Calculated properties

compound, symmetry, system, method, remark, result
CoPt2, P-3m1, -, r2SCAN, -, volumetric mass density 17.63 g/cm3; decomposition energy (negative if stable) 84 meV atom⁻¹; crystal binding energy relative to isolated atoms 5.43 eV/atom; density of states at the Fermi level 0.92 per eV per atom
TlPbCl3, Pnma, -, r2SCAN, -, bulk modulus B 21 GPa
Ca9Ru2O9, I4/mmm, -, r2SCAN, -, bulk modulus B 124 GPa
Pt2HfIn, Fm-3m, interstitial hydrogen atom (H_i), PBEsol, -, binding energy of a single interstitial H atom -0.09 eV; volume occupied by a single inserted H atom 0.7 Å^3; net cell magnetic moment change ΔM for one added H atom 0.00 μB
ordered Ba0.5Ca0.5Bi3, Fm-3m, -, r2SCAN, -, computed energy gap 0.0 eV
Na2Pt3P, P4_332, -, r2SCAN, -, ΔEf -0.6 eV/atom
Rh2NbGa, I4/mmm, -, r2SCAN, -, E_form of the lowest-energy stoichiometric antisite pair 1.70 eV
GeSi3O7, P3_2, -, HSE06, -, ΔEf -2.6 eV/atom
Pd7Sc2Nb12Mo8Se8S32, R3m, no spin, r2SCAN, -, ΔEf -1.1 eV/atom
Cd2(PO4)F, C2/c, -, HSE06, -, atomic volume 13 Å³ per atom
Al2Te2Se, Cmc21, -, HSE06, -, computed energy gap 2.5 eV
Pt5Si4, P2_1/m, (011) face, LDA, -, vacuum work function 5.1 eV
Ba2PbB6O12, R-3, -, DD-RSH-CAM, -, computed Eg (DD-RSH-CAM) 7.07 eV
CaIr2Si2, Pnma, -, r2SCAN, -, bulk modulus B 148 GPa
NaNiAsO4, R-3, -, r²SCAN+U, -, bulk modulus B 79 GPa
La2ThO3Te2, P4/nmm, -, r2SCAN, -, volumetric mass density 7.53 g/cm3; decomposition energy (negative if stable) 46 meV atom⁻¹; crystal binding energy relative to isolated atoms 6.51 eV/atom
Bi2AuTe4, R-3m, -, r²SCAN+rVV10, -, ΔEf -0.1 eV/atom
Fe2Co2GaBi, P-6, -, r2SCAN, -, atomic volume 16 Å³ per atom
Sc6UN8, Fm-3m, (311) surface, r2SCAN, -, surface formation energy 1.8 J m-2
Ni2TlP2, I4/mmm, -, r2SCAN, -, atomic volume 18 Å³ per atom
CaMg2AsP, P2/c, -, HSE06, -, computed Eg^dir 1.99 eV
Zr2Ge3, Pmmn, (111) face, r2SCAN, -, vacuum work function 4.2 eV
Mn2Ni4GaSn, P4/mmm, -, r2SCAN, -, volumetric mass density 8.64 g/cm3; decomposition energy (negative if stable) 15 meV atom⁻¹; crystal binding energy relative to isolated atoms 4.20 eV/atom; density of states at the Fermi level 0.48 per eV per atom
BaLa3Ga4, Pmmn, -, r2SCAN, -, volumetric mass density 5.76 g/cm3; decomposition energy (negative if stable) 34 meV atom⁻¹; crystal binding energy relative to isolated atoms 3.77 eV/atom; density of states at the Fermi level 0.79 per eV per atom
Ba2SrBi6Ta6O27, Immm, (013) surface, r2SCAN, -, surface formation energy 1.0 J m-2
Rh7PdZn6Te, Pmm2, -, r2SCAN, -, shear modulus 74 GPa; elastic modulus (E) 196 GPa
ScPt5Ge, I4/mmm, -, r2SCAN, -, net spin moment 0.0 μ_B/atom
CoCr3Cl12, P2, -, r²SCAN+U+rVV10, -, atomic volume 22 Å³ per atom
Tl3AsSe3, R3m, -, DD-RSH-CAM with spin-orbit coupling, -, computed minimum direct energy gap less the fundamental gap with the dielectric-dependent range-separated hybrid DD-RSH-CAM 0.00 eV
Ni2Pt, Amm2, -, r2SCAN, the magnetic order is undecided, net spin moment 0.6 μ_B/atom
ordered Hg0.5Cd1.5Nb2O7, C2, -, HSE06, -, computed Eg^dir 3.78 eV
In2SeS2, I4_1md, -, r²SCAN+rVV10, -, volumetric mass density 4.10 g/cm3; decomposition energy (negative if stable) 70 meV atom⁻¹; crystal binding energy relative to isolated atoms 3.50 eV/atom